| formula | space group | case | functional | remark | result |
|---|---|---|---|---|---|
| AlB2-type NbB2 | P6/mmm | Ru substituting for Nb, 25% Ru | vdW-DF-cx | - | density of states within about 0.4 eV of the Fermi level 0.325 states/eV per atom |
| Hf2Ni | #140 | Cu replacing Ni (CuNi), doped with 12.5% copper | HSE06 | doubtful: the average over energy may be far from the value at the Fermi level itself, and can even change the other way | density of states within about 0.4 eV of the Fermi level 0.639 states/eV per atom |
| Ti3VTe6 | R-3 | - | WC | - | density of states within about 0.4 eV of the Fermi level 0.738 states/eV per atom; spin polarisation near the Fermi level 27.57 %; largest spin moment on one atom 2.251 μB |
| ScGaAl | #187 | Ta replacing Sc (TaSc), substituted fraction x = 1/12 | PBEsol | - | density of states within about 0.4 eV of the Fermi level 0.363 states/eV per atom |
| HfTaNbC3 | #99 | neutral C vacancy (VC) (next to 4 Nb and 2 Ta), supercell size: 48 atoms | PBEsol | - | density of states within about 0.4 eV of the Fermi level 0.293 states/eV per atom |
| Y4SnN2S | #187 | Te replacing S (TeS), substituted fraction x = 1/4 | BLYP | - | density of states within about 0.4 eV of the Fermi level 0.340 states/eV per atom |
| Zr3NbS8 | #166 | neutral S interstitial (S_i), supercell size: 24 atoms | LDA | - | density of states within about 0.4 eV of the Fermi level 0.363 states/eV per atom |
| plutonium(IV) oxide (PuO2) | #225 | neutral O interstitial (O_i), supercell size: 24 atoms | TM | doubtful | density of states within about 0.4 eV of the Fermi level 0.710 states/eV per atom; spin polarisation near the Fermi level 100 % |
| Ta3NbCo8 | P-4m2 | - | r2SCAN | - | density of states within about 0.4 eV of the Fermi level 1.002 states/eV per atom; spin polarisation near the Fermi level 3.62 %; largest spin moment on one atom 1.528 μB |
| Sn2Si4C3Ge3 | #6 | neutral Ge vacancy (VGe) (site 2 of 3), supercell size: 24 atoms | vdW-DF2 | - | density of states within about 0.4 eV of the Fermi level 0.198 states/eV per atom |
| niobium digermanide (NbGe2) | #153 | Zn replacing Ge (ZnGe), substituted fraction x = 1/18 | HSE06 | - | density of states within about 0.4 eV of the Fermi level 0.269 states/eV per atom |
| WVS2Se2 | #156 | neutral S-on-W antisite defect (S_W) (next to 6 Se), supercell size: 36 atoms | rVV10 | - | density of states within about 0.4 eV of the Fermi level 0.387 states/eV per atom; spin polarisation near the Fermi level -25.71 %; net spin moment of the cell 5.053 μB; largest spin moment on one atom 0.789 μB |
| CaHfCu4Al2 | #187 | neutral Ca-on-Hf antisite defect (CaHf), supercell size: 32 atoms | AM05 | - | density of states within about 0.4 eV of the Fermi level 0.457 states/eV per atom |
| BaPd5 | #191 | La replacing Ba (LaBa), substituted fraction x = 1/6 | r2SCAN | - | density of states within about 0.4 eV of the Fermi level 0.815 states/eV per atom |
| NbSi7C8 | P-4m2 | - | optB88-vdW | - | density of states within about 0.4 eV of the Fermi level 0.273 states/eV per atom |
| Ca2LaN2 | C2/m | - | vdW-DF2 | - | density of states within about 0.4 eV of the Fermi level 0.206 states/eV per atom |